First-principles data

Cd2GeS4 (I-42m) by hybrid DFT (HSE06) (remark: doubtful: it includes the strain energy of another functional's geometry) → energy of formation -0.63 eV per atom
GeSiZr4 (I422) by DFT (r2SCAN) → lattice constant a 6.648 Å, lattice constant c 5.353 Å, density 6.535 g/cm³, mean distance to the nearest neighbour 2.788 Å, shortest distance from Si to its first shell of neighbours 2.677 Å, longest distance from Si to its first shell of neighbours 2.843 Å
CoGa2Nb (P4/mmm), -1% axial strain in the [100] direction by SCAN+rVV10 → net moment 0.18 μB per atom
AlGa3P2Sb2 (C2), under biaxial strain of -2% in the (100) plane by DFT (r2SCAN) (remark: without LO-TO splitting) → top optical phonon 434 cm⁻¹
CdGa4Sb4Se (R3m) by DFT (r2SCAN) → volume 28.9 Å³ per atom
SiV5 (Cmmm), P = 1.5 GPa by DFT (PBEsol) → density of states within about 0.2 eV of the Fermi level 0.956 states/eV per atom
Pb3GeSe4 (P4/mmm), on the lattice of Pb3SnSe4 by GFN1-xTB (tight binding) → lowest optical phonon at the zone centre (negative if imaginary) -222.2 cm⁻¹
Ag3Au5 (Amm2) by MACE-MPA-0 (machine-learned potential) → energy of formation -0.04 eV per atom
Pb3S5SeSn3 (Cm) by DFT (LDA) → volume 25.0 Å³ per atom
S2Sc3 (R-3m), +2.4% axial strain in the [0001] direction by DFT (r2SCAN) → resistivity from phonons at 300 K (in the basal plane) 102.9 μΩ cm, resistivity from phonons at 300 K (along c) 66.67 μΩ cm, electron-phonon coupling constant λ 0.400, electrons' mean free path at 300 K 2.941 nm
AsCd2O6Y (R3), in the unit cell of YCd2SbO6 by DFT (PBEsol) → lowest optical phonon at the zone centre (negative if imaginary) 72.82 cm⁻¹, mean electronic relative permittivity 5.003, long-wavelength refractive index (mean over directions) 2.237
B2 TiRu (Pm-3m) by DFT (PBEsol) → computed band gap 0.00 eV [experimental value: band gap 0 eV (B2, a metal, no gap)]
lithium hexachlorohafnate (Li2HfCl6) (P-31m), in the unit cell of Li2HfBr6 by PET-OMAD-S+D3(BJ) (machine-learned potential) (remark: without LO-TO splitting) → top optical phonon 315 cm⁻¹
As2HfRh2Zr (P-4m2) by hybrid DFT (HSE06) → lowest optical phonon at the zone centre (negative if imaginary) 131.7 cm⁻¹
As2Mg4PRb (P4/mmm) by hybrid DFT (HSE06) → computed band gap 1.90 eV
MoTiZr (P3m1) by hybrid DFT (HSE06) → density of states within about 0.2 eV of the Fermi level 0.640 states/eV per atom, mean Fermi velocity 3.973 10⁵ m/s
AlInN4Sc2 (C2/m), -0.8% axial strain in the [100] direction by DFT (PBEsol) → computed smallest direct gap 1.840 eV
VZr2S3Se3 (P3m1) by rVV10 → density of states within about 0.2 eV of the Fermi level 0.335 states/eV per atom, spin polarisation near the Fermi level 80.44 %, largest spin moment on one atom 1.226 μB
AsCdSbSn (Cc) by SevenNet-0 (machine-learned potential) → lowest optical phonon at the zone centre (negative if imaginary) 39.02 cm⁻¹
Ag2BiIn4Ni2Sb3 (C2) by MACE-MPA-0 (machine-learned potential) (remark: doubtful: the cells may differ in a second way, such as a distortion that only some of them made, so their differences needn't come from the stated change) → highest zone-centre vibration of the computed cell 150.6 cm⁻¹
Fr2AgBiBr3Cl3 (Fmm2) by DFT (LDA) → computed band gap 1.31 eV
Cd5S2Te3 (I-4m2) by WC → volume 29.6 Å³ per atom
AgCdCuGeS2Te2 (C2), in the unit cell of CuAgCdSiS2Te2 by DFT (PBEsol) (remark: without LO-TO splitting) → top optical phonon 326 cm⁻¹
Cu2S2SiTe2Zn (C2), +1.5% equibiaxial strain in (001), other strain components zero by DFT (LDA) → computed band gap 0.51 eV